Calculated properties

Crystal, System, Method, Remark, Solution energy (taking up wurtzite BeO and giving off monoclinic HfO2) [eV per Be], E_vac offset change vs. undoped film (dopant-side face − far face) [eV]
"free-standing HfO2 slab (parent phase: tetragonal P42/nmc, orientation: (101), cation layers: 6)", "orientation given for a 3.6 × 3.6 × 5.2 Å bulk cell, uncapped, beryllium doping in the second cation plane, 1 Be in place of Hf with 1 oxygen vacancy per 45 Å² cell", PBEsol on r2SCAN+rVV10 geometries, not checked against measurements; the doped film is only metastable, 1.329, -0.80